Relaxed structures from a DFT study of CHCHCHCHC adsorbed on Al/Cu-terminated η2-CuAl(001) (axes b < c < a)

They can include metastable forms and reference structures, such as a clean host or a free molecule. Learned potentials proposed many of the starting structures, and made any amorphous part.

A slab (Al60C5Cu55H4), relaxed in rev-vdW-DF2 with the first 80 atoms held:
124
Lattice="11.861 0 0 -5.7262 10.3872 0 0 0 30" pbc="T T F"
Al 3.222 1.439 6
Cu 5.719 1.651 6.026
Al -0.295 3.516 6
Cu 2.202 3.728 6.026
Al 8.048 5.594 6
Cu -1.315 5.806 6.026
Al 4.531 7.671 6
Cu 7.028 7.883 6.026
Al 1.013 9.749 6
Cu 3.511 9.961 6.026
Al 8.217 1.863 6.053
Al 4.699 3.94 6.053
Al 1.182 6.018 6.053
Al -2.335 8.095 6.053
Al 6.008 10.173 6.053
Cu 1.074 1.818 7.314
Cu 9.417 3.895 7.314
Cu 5.9 5.973 7.314
Cu 2.382 8.05 7.314
Cu -1.135 10.128 7.314
Cu 10.333 1.429 7.399
Cu 6.815 3.507 7.399
Cu 3.298 5.584 7.399
Cu -0.219 7.662 7.399
Cu -3.737 9.739 7.399
Al 5.745 1.694 8.638
Al 2.228 3.772 8.638
Al -1.29 5.849 8.638
Al 7.054 7.926 8.638
Al 3.536 10.004 8.638
Al 2.954 0.985 8.86
Al -0.563 3.063 8.86
Al 7.78 5.14 8.86
Al 4.263 7.217 8.86
Al 0.745 9.295 8.86
Al 0.163 0.276 9.083
Al 8.507 2.353 9.083
Al 4.989 4.431 9.083
Al 1.472 6.508 9.083
Al -2.046 8.586 9.083
Cu 7.436 0.541 10.321
Cu 3.919 2.618 10.321
Cu 0.401 4.696 10.321
Cu -3.116 6.773 10.321
Cu 5.227 8.851 10.321
Cu 4.834 0.152 10.406
Cu 1.317 2.229 10.406
Cu -2.201 4.307 10.406
Cu 6.143 6.384 10.406
Cu 2.625 8.462 10.406
Al 9.552 0.107 11.668
Cu 0.189 0.319 11.694
Al 2.686 0.531 11.72
Al 6.035 2.185 11.668
Cu 8.532 2.397 11.694
Al -0.832 2.608 11.72
Al 2.517 4.262 11.668
Cu 5.015 4.474 11.694
Al 7.512 4.686 11.72
Al -1 6.34 11.668
Cu 1.497 6.551 11.694
Al 3.995 6.763 11.72
Al -4.518 8.417 11.668
Cu -2.02 8.629 11.694
Al 0.477 8.841 11.72
Cu 7.404 0.486 12.982
Cu 3.886 2.564 12.982
Cu 0.369 4.641 12.982
Cu -3.148 6.718 12.982
Cu 5.195 8.796 12.982
Cu 4.802 0.097 13.067
Cu 1.284 2.175 13.067
Cu -2.233 4.252 13.067
Cu 6.111 6.33 13.067
Cu 2.593 8.407 13.067
Al 0.214 0.362 14.305
Al 8.557 2.44 14.305
Al 5.04 4.517 14.305
Al 1.523 6.595 14.305
Al -1.995 8.672 14.305
Al 5.765 1.757 14.522
Al 2.286 3.848 14.518
Al 7.092 8.015 14.518
Al 3.582 10.052 14.522
Al -1.298 5.836 14.638
Al 0.777 9.349 14.737
Al 2.978 1.031 14.751
Al -0.5 3.109 14.792
Al 7.79 5.218 14.792
Al 4.291 7.261 14.751
Cu 10.259 1.276 16.031
Cu 6.716 3.369 16.031
Cu -0.29 7.543 16.009
Cu 7.664 0.927 16.141
Cu 3.228 5.442 16.087
Cu -3.828 9.609 16.087
Cu 4.16 3.062 16.192
Cu 0.633 5.149 16.153
Cu -2.832 7.196 16.152
Cu 5.499 9.277 16.192
Al 1.895 7.208 17.14
Al -1.638 9.295 17.14
Al 0.542 1.028 17.155
Al 8.796 2.845 17.168
Al 5.464 5.126 17.155
Cu 3.009 1.159 17.258
Al 5.502 1.312 17.307
Cu -0.569 3.306 17.329
Al 1.943 3.422 17.318
Cu 7.995 5.253 17.329
Cu 4.388 7.349 17.258
Al 6.884 7.509 17.317
Cu 0.828 9.436 17.255
Al 3.318 9.607 17.307
Al -1.276 5.875 17.797
C -2.261 4.206 18.322
C -0.81 6.67 19.509
H -0.255 7.611 19.627
C 9.481 4.008 19.756
H 8.949 3.108 20.105
C -1.184 6.04 20.669
C -1.91 4.809 20.776
H -0.918 6.496 21.633
H -2.117 4.462 21.792

A slab (Al60C5Cu55H4), relaxed in rev-vdW-DF2 with the first 80 atoms held:
124
Lattice="11.861 0 0 -5.7262 10.3872 0 0 0 30" pbc="T T F"
Al 3.222 1.439 6
Cu 5.719 1.651 6.026
Al -0.295 3.516 6
Cu 2.202 3.728 6.026
Al 8.048 5.594 6
Cu -1.315 5.806 6.026
Al 4.531 7.671 6
Cu 7.028 7.883 6.026
Al 1.013 9.749 6
Cu 3.511 9.961 6.026
Al 8.217 1.863 6.053
Al 4.699 3.94 6.053
Al 1.182 6.018 6.053
Al -2.335 8.095 6.053
Al 6.008 10.173 6.053
Cu 1.074 1.818 7.314
Cu 9.417 3.895 7.314
Cu 5.9 5.973 7.314
Cu 2.382 8.05 7.314
Cu -1.135 10.128 7.314
Cu 10.333 1.429 7.399
Cu 6.815 3.507 7.399
Cu 3.298 5.584 7.399
Cu -0.219 7.662 7.399
Cu -3.737 9.739 7.399
Al 5.745 1.694 8.638
Al 2.228 3.772 8.638
Al -1.29 5.849 8.638
Al 7.054 7.926 8.638
Al 3.536 10.004 8.638
Al 2.954 0.985 8.86
Al -0.563 3.063 8.86
Al 7.78 5.14 8.86
Al 4.263 7.217 8.86
Al 0.745 9.295 8.86
Al 0.163 0.276 9.083
Al 8.507 2.353 9.083
Al 4.989 4.431 9.083
Al 1.472 6.508 9.083
Al -2.046 8.586 9.083
Cu 7.436 0.541 10.321
Cu 3.919 2.618 10.321
Cu 0.401 4.696 10.321
Cu -3.116 6.773 10.321
Cu 5.227 8.851 10.321
Cu 4.834 0.152 10.406
Cu 1.317 2.229 10.406
Cu -2.201 4.307 10.406
Cu 6.143 6.384 10.406
Cu 2.625 8.462 10.406
Al 9.552 0.107 11.668
Cu 0.189 0.319 11.694
Al 2.686 0.531 11.72
Al 6.035 2.185 11.668
Cu 8.532 2.397 11.694
Al -0.832 2.608 11.72
Al 2.517 4.262 11.668
Cu 5.015 4.474 11.694
Al 7.512 4.686 11.72
Al -1 6.34 11.668
Cu 1.497 6.551 11.694
Al 3.995 6.763 11.72
Al -4.518 8.417 11.668
Cu -2.02 8.629 11.694
Al 0.477 8.841 11.72
Cu 7.404 0.486 12.982
Cu 3.886 2.564 12.982
Cu 0.369 4.641 12.982
Cu -3.148 6.718 12.982
Cu 5.195 8.796 12.982
Cu 4.802 0.097 13.067
Cu 1.284 2.175 13.067
Cu -2.233 4.252 13.067
Cu 6.111 6.33 13.067
Cu 2.593 8.407 13.067
Al 0.214 0.362 14.305
Al 8.557 2.44 14.305
Al 5.04 4.517 14.305
Al 1.523 6.595 14.305
Al -1.995 8.672 14.305
Al 2.255 3.85 14.522
Al -1.244 5.905 14.522
Al 7.092 7.99 14.525
Al 3.625 10.078 14.497
Al 5.717 1.699 14.608
Al 7.822 5.208 14.722
Al 0.783 9.311 14.748
Al 2.969 1.063 14.81
Al -0.548 3.094 14.773
Al 4.288 7.263 14.752
Cu 6.755 3.4 15.921
Cu 7.654 0.925 15.991
Cu -0.309 7.501 16.048
Cu 10.192 1.297 16.136
Cu 3.193 5.448 16.072
Cu -3.828 9.609 16.05
Cu 4.18 3.049 16.173
Cu 0.628 5.097 16.202
Cu -2.868 7.172 16.194
Cu 5.482 9.275 16.173
Al 5.389 5.112 17.116
Al 0.592 0.949 17.167
Cu 7.84 5.24 17.215
Al 1.855 7.219 17.154
Al -1.72 9.168 17.158
Cu -0.524 3.144 17.302
Al 2 3.349 17.317
Al -1.599 5.321 17.265
Cu 4.329 7.369 17.255
Al 6.813 7.515 17.301
Cu 0.831 9.476 17.256
Al 3.294 9.643 17.275
Cu 3.152 1.123 17.375
Al 8.64 2.776 17.575
Al 5.826 1.834 17.691
C 5.026 0.101 18.265
C 7.16 2.341 19.087
C -0.042 9.943 19.407
H 7.239 3.379 19.462
H -0.386 8.971 19.797
C 7.322 1.37 20.134
C 6.719 0.127 20.227
H 7.978 1.631 20.977
H 1.289 9.892 21.075

A slab (Al60C5Cu55H4), relaxed in rev-vdW-DF2 with the first 80 atoms held:
124
Lattice="11.861 0 0 -5.7262 10.3872 0 0 0 30" pbc="T T F"
Al 3.222 1.439 6
Cu 5.719 1.651 6.026
Al -0.295 3.516 6
Cu 2.202 3.728 6.026
Al 8.048 5.594 6
Cu -1.315 5.806 6.026
Al 4.531 7.671 6
Cu 7.028 7.883 6.026
Al 1.013 9.749 6
Cu 3.511 9.961 6.026
Al 8.217 1.863 6.053
Al 4.699 3.94 6.053
Al 1.182 6.018 6.053
Al -2.335 8.095 6.053
Al 6.008 10.173 6.053
Cu 1.074 1.818 7.314
Cu 9.417 3.895 7.314
Cu 5.9 5.973 7.314
Cu 2.382 8.05 7.314
Cu -1.135 10.128 7.314
Cu 10.333 1.429 7.399
Cu 6.815 3.507 7.399
Cu 3.298 5.584 7.399
Cu -0.219 7.662 7.399
Cu -3.737 9.739 7.399
Al 5.745 1.694 8.638
Al 2.228 3.772 8.638
Al -1.29 5.849 8.638
Al 7.054 7.926 8.638
Al 3.536 10.004 8.638
Al 2.954 0.985 8.86
Al -0.563 3.063 8.86
Al 7.78 5.14 8.86
Al 4.263 7.217 8.86
Al 0.745 9.295 8.86
Al 0.163 0.276 9.083
Al 8.507 2.353 9.083
Al 4.989 4.431 9.083
Al 1.472 6.508 9.083
Al -2.046 8.586 9.083
Cu 7.436 0.541 10.321
Cu 3.919 2.618 10.321
Cu 0.401 4.696 10.321
Cu -3.116 6.773 10.321
Cu 5.227 8.851 10.321
Cu 4.834 0.152 10.406
Cu 1.317 2.229 10.406
Cu -2.201 4.307 10.406
Cu 6.143 6.384 10.406
Cu 2.625 8.462 10.406
Al 9.552 0.107 11.668
Cu 0.189 0.319 11.694
Al 2.686 0.531 11.72
Al 6.035 2.185 11.668
Cu 8.532 2.397 11.694
Al -0.832 2.608 11.72
Al 2.517 4.262 11.668
Cu 5.015 4.474 11.694
Al 7.512 4.686 11.72
Al -1 6.34 11.668
Cu 1.497 6.551 11.694
Al 3.995 6.763 11.72
Al -4.518 8.417 11.668
Cu -2.02 8.629 11.694
Al 0.477 8.841 11.72
Cu 7.404 0.486 12.982
Cu 3.886 2.564 12.982
Cu 0.369 4.641 12.982
Cu -3.148 6.718 12.982
Cu 5.195 8.796 12.982
Cu 4.802 0.097 13.067
Cu 1.284 2.175 13.067
Cu -2.233 4.252 13.067
Cu 6.111 6.33 13.067
Cu 2.593 8.407 13.067
Al 0.214 0.362 14.305
Al 8.557 2.44 14.305
Al 5.04 4.517 14.305
Al 1.523 6.595 14.305
Al -1.995 8.672 14.305
Al 2.246 3.859 14.526
Al 7.072 8.011 14.51
Al 3.603 10.078 14.523
Al 5.765 1.733 14.562
Al -1.257 5.836 14.585
Al 7.762 5.179 14.721
Al 4.283 7.263 14.745
Al 2.978 1.038 14.8
Al -0.509 3.08 14.751
Al 0.8 9.363 14.773
Cu -0.302 7.535 15.947
Cu -2.898 7.127 16.008
Cu 7.698 0.977 16.133
Cu 10.256 1.302 16.106
Cu 4.153 3.038 16.132
Cu 6.743 3.373 16.096
Cu 3.208 5.447 16.076
Cu -3.792 9.562 16.081
Cu 0.64 5.159 16.226
Cu 5.484 9.301 16.198
Al 0.634 0.982 17.132
Al 8.979 3.14 17.134
Al 5.395 5.148 17.13
Al 1.859 7.274 17.076
Cu 7.87 5.308 17.229
Cu 4.328 7.39 17.245
Cu -0.445 3.251 17.27
Al 2.031 3.363 17.333
Al 6.836 7.535 17.281
Cu 0.734 9.491 17.308
Al 3.265 9.644 17.324
Cu 3.134 1.021 17.35
Al 5.632 1.515 17.38
Al -1.77 8.855 17.443
Al -1.489 5.638 17.615
C 4.804 0.03 18.353
C -1.193 7.058 19.04
H -0.129 7.242 19.277
H -3.126 7.818 19.535
C -2.036 7.984 19.613
C -1.035 10.246 19.813
C -1.571 9.148 20.409
H 5.037 0.668 20.471
H -1.695 9.114 21.495

A slab (Al60C5Cu55H4), relaxed in rev-vdW-DF2 with the first 80 atoms held:
124
Lattice="11.861 0 0 -5.7262 10.3872 0 0 0 30" pbc="T T F"
Al 3.222 1.439 6
Cu 5.719 1.651 6.026
Al -0.295 3.516 6
Cu 2.202 3.728 6.026
Al 8.048 5.594 6
Cu -1.315 5.806 6.026
Al 4.531 7.671 6
Cu 7.028 7.883 6.026
Al 1.013 9.749 6
Cu 3.511 9.961 6.026
Al 8.217 1.863 6.053
Al 4.699 3.94 6.053
Al 1.182 6.018 6.053
Al -2.335 8.095 6.053
Al 6.008 10.173 6.053
Cu 1.074 1.818 7.314
Cu 9.417 3.895 7.314
Cu 5.9 5.973 7.314
Cu 2.382 8.05 7.314
Cu -1.135 10.128 7.314
Cu 10.333 1.429 7.399
Cu 6.815 3.507 7.399
Cu 3.298 5.584 7.399
Cu -0.219 7.662 7.399
Cu -3.737 9.739 7.399
Al 5.745 1.694 8.638
Al 2.228 3.772 8.638
Al -1.29 5.849 8.638
Al 7.054 7.926 8.638
Al 3.536 10.004 8.638
Al 2.954 0.985 8.86
Al -0.563 3.063 8.86
Al 7.78 5.14 8.86
Al 4.263 7.217 8.86
Al 0.745 9.295 8.86
Al 0.163 0.276 9.083
Al 8.507 2.353 9.083
Al 4.989 4.431 9.083
Al 1.472 6.508 9.083
Al -2.046 8.586 9.083
Cu 7.436 0.541 10.321
Cu 3.919 2.618 10.321
Cu 0.401 4.696 10.321
Cu -3.116 6.773 10.321
Cu 5.227 8.851 10.321
Cu 4.834 0.152 10.406
Cu 1.317 2.229 10.406
Cu -2.201 4.307 10.406
Cu 6.143 6.384 10.406
Cu 2.625 8.462 10.406
Al 9.552 0.107 11.668
Cu 0.189 0.319 11.694
Al 2.686 0.531 11.72
Al 6.035 2.185 11.668
Cu 8.532 2.397 11.694
Al -0.832 2.608 11.72
Al 2.517 4.262 11.668
Cu 5.015 4.474 11.694
Al 7.512 4.686 11.72
Al -1 6.34 11.668
Cu 1.497 6.551 11.694
Al 3.995 6.763 11.72
Al -4.518 8.417 11.668
Cu -2.02 8.629 11.694
Al 0.477 8.841 11.72
Cu 7.404 0.486 12.982
Cu 3.886 2.564 12.982
Cu 0.369 4.641 12.982
Cu -3.148 6.718 12.982
Cu 5.195 8.796 12.982
Cu 4.802 0.097 13.067
Cu 1.284 2.175 13.067
Cu -2.233 4.252 13.067
Cu 6.111 6.33 13.067
Cu 2.593 8.407 13.067
Al 0.214 0.362 14.305
Al 8.557 2.44 14.305
Al 5.04 4.517 14.305
Al 1.523 6.595 14.305
Al -1.995 8.672 14.305
Al 5.796 1.747 14.514
Al 2.247 3.849 14.519
Al 3.567 10.097 14.526
Al -1.233 5.842 14.592
Al 7.033 7.975 14.555
Al 2.983 1.027 14.747
Al 7.76 5.161 14.716
Al 0.775 9.352 14.724
Al -0.502 3.086 14.761
Al 4.268 7.282 14.787
Cu -2.92 7.146 15.935
Cu 6.723 3.344 16.029
Cu 3.234 5.418 16.043
Cu -0.27 7.536 15.97
Cu -3.771 9.586 16.039
Cu 10.23 1.329 16.097
Cu 4.12 2.921 16.121
Cu 5.479 9.305 16.128
Cu 7.704 0.973 16.206
Cu 0.632 5.184 16.283
Al 0.566 0.994 17.119
Al 8.917 3.196 17.125
Al 1.973 7.185 17.13
Cu 7.75 5.361 17.192
Cu 0.873 9.381 17.222
Cu 3.034 1.015 17.305
Al 5.478 1.167 17.264
Cu -0.516 3.3 17.282
Al 1.986 3.365 17.301
Cu 4.572 7.28 17.316
Al 3.356 9.56 17.308
Al 5.171 4.701 17.371
Al -1.683 8.988 17.418
Al 7.01 7.897 17.502
Al -1.587 5.75 17.616
C 6.059 6.132 18.297
C -1.634 7.246 18.994
C 7.153 6.257 19.171
C -4.137 7.63 19.422
H -0.662 7.575 19.395
C -2.723 7.874 19.607
H 7.484 5.427 19.819
H 7.092 8.217 20.107
H -2.496 8.715 20.281
